Simulation summary

We ran LDA (VWN)+SOC on a nitrogen-for-oxygen substitution (NO) (site 1 of 2) in Nb4O5 (No. 137) (dopant: N, 10%) and found that its density of states within about 0.4 eV of the Fermi energy is 0.370 states/eV per atom.
When YLuNi8Cd2 (No. 115) is calculated with DFT (r2SCAN), the V/N is 13.9 Å^3/atom.